## Sb3AsS6, neutral As antisite on the Sb site (3-fold site) in a sheet, calculated in a cell of 40 atoms
hybrid DFT (HSE06) results
calculated widest band gap in the vicinity of the Fermi level: 1.556 eV
calculated energy separation between the highest filled and lowest empty states: 1.556 eV

## δ-WN [P-6m2, no. 187], Bi replacing W, 1/18 substitution
DFT (r2SCAN) results
unit-cell edge length a: 2.869 Å
c-axis length: 3.000 Å
doped-site bond distance d_avg, averaged over the 6 nearest neighbours: 2.453 Å
change in average atomic volume: 4.990 %

## ordered Mg0.5Cd0.5S [P3m1, no. 156]
DFT (PBEsol) results
calculated widest band gap in the vicinity of the Fermi level: 1.782 eV
calculated energy separation between the highest filled and lowest empty states: 1.782 eV

## Rh7Ga [Fm-3m], Zn substituting for Ga, 1 in 4
HSE12s results
electronic density of states near the Fermi level (within about 0.4 eV): 0.653 states/eV per atom

## ordered W2.5Mo0.5Ni [P-4m2, no. 115]
hybrid DFT (HSE06) results
volume: 14.4 A^3/atom

## YAuSi [P63/mmc], Sn substituting for Si, 1 in 8
DFT (r2SCAN) results
electronic density of states near the Fermi level (within about 0.4 eV): 0.397 states/eV per atom

## CuPN2 [I-42d, no. 122], Co replacing P, 1/8 substitution
hybrid DFT (HSE06) results
calculated widest band gap in the vicinity of the Fermi level: 2.170 eV
calculated energy separation between the highest filled and lowest empty states: 0.956 eV

## (110)-oriented AlZn4La5 surface [P4/mmm, no. 123], thickness t = 10.4 Å
DFT (PBEsol) results
workfunction: 2.90 eV

## BaSi2 [Pnma, no. 62]
mBEEF results
remark: doubtful: it includes the strain energy of another functional's geometry
formation energy per atom: -0.35 eV/atom
experimental value: formation enthalpy -36.6 kcal/mol (298 K)

## Mg3Sr4 [Cmmm, no. 65], In replacing Mg, 1/12 substitution
DFT (r2SCAN) results
unit-cell edge length a: 6.665 Å
lattice parameter b: 11.66 Å
c-axis length: 7.122 Å
doped-site bond distance d_avg, averaged over the 12 nearest neighbours: 3.670 Å
change in average atomic volume: -1.081 %

## (100)-oriented anti-Ruddlesden-Popper Na4OI2 surface, thickness t = 9.3 Å
hybrid DFT (HSE06) results
EA: 1.95 eV

## Y3As2Bi [P-3m1, no. 164], neutral Bi vacancy, calculated in a cell of 24 atoms
DFT (r2SCAN) results
electronic density of states near the Fermi level (within about 0.4 eV): 0.286 states/eV per atom